First-principles data

Task: estimate the r2SCAN+rVV10 result for a vacancy of Sn beside a vacancy of S in free-standing monolayer 1T-SnS2 (remark: one charge is never the lowest in HSE06 (negative U); such values missed their lab check).
Answer: transition level ε(+1/+2) measured from the VBM 0.72 eV, transition level ε(+1/+2) measured down from the CBM 1.23 eV, (+2/+1) charge transition level relative to the vacuum level -6.39 eV, transition level ε(0/+1) measured from the VBM 0.61 eV, donor ionization energy (0/+1) 1.34 eV and (+1/0) charge transition level relative to the vacuum level -6.50 eV

Task: estimate the r2SCAN ΔSCF on r2SCAN+rVV10 geometries result for a surface Al atom (bonded to 6 Ni and 2 Al, and to N of the adsorbate; 0.2 Å above the adsorbate-free surface's top heavy atom) beside intact adsorbed HNMe2 on clean NiAl(110) slab (coverage 1.08 per nm²) (remark: its lab check passed, but had no case like this).
Answer: Al 2p3/2 core-level shift with respect to the substrate line 0.30 eV, Al 2p3/2 initial-state shift vs. the substrate line 0.42 eV and final-state contribution to the Al 2p3/2 core-level shift relative to the substrate peak -0.12 eV

Q: What does HSE06 on r2SCAN geometries give for an In atom (bonded to 6 O at 2.15 to 2.22 Å) in amorphous phase of In-Ga-Zn-O with 10:1:1 cation stoichiometry (defect-free, quenched sample 1) (remark: such values missed their lab check, which had only other elements; a learned potential made the glass)?
A: The ¹¹⁵In NQCC (C_Q) is -37 MHz.

Task: estimate the one-shot HSE06 on r2SCAN+rVV10 orbitals and geometries result for a free-standing (100) film of 4 cation layers cut from monoclinic (P21/c) HfO2 (bare) (remark: not checked against measurements; the k-mesh can miss a band edge).
Answer: electron affinity E_vac − E_C (bulk E_C, avg. of both faces) 2.92 eV